r²SCAN run on GaAl (Cmcm, no. 63) finished: ΔE_f = 0.1 eV/atom
r²SCAN run on Pd2HgH2 (I4/mmm, no. 139) finished: ΔE_f = -0.1 eV/atom
r²SCAN+rVV10 run on KNa4I4Cl (I4/m, no. 87) finished: ΔE_f = -1.6 eV/atom
r²SCAN+rVV10 run on Ta4MoTe2 (I4/mmm) finished: ΔE_f = -0.2 eV/atom
r²SCAN run on Zr2CTe (P63/mmc, no. 194) finished: ΔE_f = -1.1 eV/atom
r²SCAN+rVV10 run on magnesium hydride (Pa-3, no. 205) finished: ΔE_f = -0.2 eV/atom [measured: MgH2 (α, rutile, P42/mnm): formation enthalpy -73.2 kJ/mol]
r²SCAN run on Sr3Ga2TiO8 (Pca21, no. 29) finished: ΔE_f = -2.9 eV/atom
r²SCAN run on PmDyHg2 (Fm-3m) finished: ΔE_f = -0.6 eV/atom
r²SCAN run on ScMoB4 (Immm) finished: ΔE_f = -0.7 eV/atom
r²SCAN run on NaAu4Hg (F-43m, no. 216) finished: ΔE_f = -0.2 eV/atom
r²SCAN+rVV10 run on double perovskite strontium aluminum tantalate finished: ΔE_f = -3.4 eV/atom
HSE run on CsLuZnSe3 (Cmcm) finished: ΔE_f = -1.6 eV/atom
r²SCAN run on LiTaB4 (P6/mmm) finished: ΔE_f = -0.5 eV/atom
r²SCAN run on MoFeP2 (P63/mmc, no. 194), non-spin-polarized finished: ΔE_f = -0.5 eV/atom
r²SCAN run on NaAg2SbO4 (P2/c, no. 13) finished: ΔE_f = -1.1 eV/atom
r²SCAN+rVV10 run on LiInSnTe4 (I-4, no. 82) finished: ΔE_f = -0.5 eV/atom
GGA-PBEsol run on Ti2NbB4 (Pmm2) finished: ΔE_f = -1.0 eV/atom
r²SCAN run on fluorite-type lanthanum dihydride (Fm-3m, no. 225) finished: ΔE_f = -0.7 eV/atom [measured: formation enthalpy -49.7 kcal/mol (dissociation pressure)]
rev-vdW-DF2 run on CsBrF (I4/mmm, no. 139) finished: ΔE_f = -1.9 eV/atom
r²SCAN run on ErGa2 (Imma, no. 74) finished: ΔE_f = -0.7 eV/atom
r²SCAN run on rhombohedral double perovskite Ba2BiSbO6 finished: ΔE_f = -2.2 eV/atom
r²SCAN+rVV10 run on HfZrSe3S3 (Pm, no. 6) finished: ΔE_f = -1.3 eV/atom
HSE run on SrInGaTe4 (I222, no. 23) finished: ΔE_f = -0.9 eV/atom
r²SCAN run on Li5NbSi2O9 (P1, no. 1) finished: ΔE_f = -2.6 eV/atom